DFT results

1. Al$_6$PAs$_5$ in Pm, no. 6, (001) in-plane biaxial strain of -3%: PBEsol V/N 21.5 Å³/atom
2. B2 AlRu in Pm$\bar{3}$m, no. 221: PBEsol bulk modulus B 219 GPa [experiment: bulk modulus 208 GPa]
3. rock salt cadmium telluride: PBE crystallographic density D$_x$ 6.991 g/cm3, average nearest-neighbor distance ⟨d$_{NN}$⟩ 3.055 Å, unit cell dimension a 6.109 Å, average distance from the Te site to its 6 nearest neighbors 3.055 Å [experiment: CdTe (F-43m): density 5.85 g/cm³ (polycrystal, hot-pressed)]
4. hcp magnesium in P6$_3$/mmc, no. 194, ε = +2.25% along [11$\bar{2}$0], all other strain components zero: PBEsol (remark: without LO-TO splitting) maximum zone-center phonon frequency (no LO-TO splitting) 250 cm^-1 [experiment: unstrained Mg (hcp, P63/mmc): highest zone-centre phonon 7.23 THz, or 241 cm⁻¹ (290 K, Γ3+ mode, from force-constant fit to measured phonon data)]
5. CdZnCl2Br2 in Cm, +1% biaxial strain in the (100) plane: HSE06@PBE theoretical bandgap energy 4.21 eV
6. Ge$_2$SbAuTe$_5$ in P3m1, no. 156, (0001) in-plane biaxial strain of -1%: r2SCAN+rVV10 electronic density of states near the Fermi level (within about 0.2 eV) 0.574 states/eV per atom
7. KCu4Se3 in P4/mmm: MACE-MPA-0 (machine-learned potential) ΔH$_f$ -0.37 eV atom⁻¹
8. GaB$_2$N$_2$P in P3m1, no. 156: PBE V/N 10.0 Å³/atom